We ran transition-state theory on optB88-vdW//r2SCAN+rVV10 on the reaction [C2H2N3]* + Ru(tmm)(CO)3 → [C2H2N3]Ru(tmm)(CO)2* + CO (Ru(tmm)(CO)3 = tricarbonyl(trimethylenemethane)ruthenium) at a full inhibitor layer of 1,2,4-triazole (bound by triazole → C2H2N3* + ½ H2; 5.6 per nm²), less one molecule per cell, on bare TiN(100) surface (10 Pa gas pressure, 1.78 nm² cell) (remark: not checked against measurements; its electronic state is in doubt; with estimated vibrations) and found that its log10 of the site-normalised net rate (s⁻¹) at 150 °C, parallel reactions not considered is -8.5, its log10 of the site-normalised net rate (s⁻¹) at 250 °C, parallel reactions not considered is -7.4 and its log10 of the site-normalised net rate (s⁻¹) at 350 °C, parallel reactions not considered is -6.5.

When the reaction O-H* + Hf(NMe2)4 → O-Hf(NMe2)3* + HNMe2 (Hf(NMe2)4 = tetrakis(dimethylamido)hafnium) at a full inhibitor layer of butyl(dimethylamino)dimethylsilane (bound by SiMe2(nBu)(NMe2) + H* → SiC6H15* + C2H7N; 2.1 per nm²), less one molecule per cell, on non-crystalline SiO2 with 4.1 surface OH groups per square nanometer (10 Pa gas pressure, 1.45 nm² cell) is calculated with transition-state theory on optB88-vdW//r2SCAN+rVV10 (remark: not checked against measurements; from a constrained structure, not a true saddle; one patch of a glass that a learned potential made; the slab has a lower form; with estimated vibrations), the log10 of the site-normalised net rate (s⁻¹) at 150 °C, parallel reactions not considered is 4.1, the log10 of the site-normalised net rate (s⁻¹) at 250 °C, parallel reactions not considered is 4.1 and the log10 of the site-normalised net rate (s⁻¹) at 350 °C, parallel reactions not considered is 4.0.